Computed values

When W(CO)₆ adsorbed at the bare (110) facet of RuAl (coverage 1.00 per nm², intact) is calculated with r2SCAN+rVV10 (remark: at best metastable, as a reacted form is lower in r2SCAN+rVV10), the shortest bond from adsorbate W to surface Al is 2.82 Å, the shortest bond from adsorbate O to surface Ru is 2.17 Å, the shortest bond from adsorbate C to surface Al is 2.28 Å, the shortest bond from adsorbate C to surface Ru is 1.96 Å, the largest change in W-C bond length on adsorption is 0.239 Å and the largest change in C-O bond length on adsorption is 0.099 Å.